First-principles data

MnNb2Si2 (P4/mbm) by r2SCAN+rVV10 (remark: not the ground state) → density of states within about 0.2 eV of the Fermi level 0.386 states/eV per atom, spin polarisation near the Fermi level 42.29 %, largest spin moment on one atom 3.457 μB
BiIn2Se (C2/m) by PET-MAD-S 1.6 (machine-learned potential) → shear modulus (Hill average) 28.19 GPa, Young's modulus (Hill average) 72.61 GPa, Poisson's ratio (Hill average) 0.288, longitudinal speed of sound in a polycrystal 3.505 km/s, transverse speed of sound in a polycrystal 1.913 km/s, elastic Debye temperature 209.5 K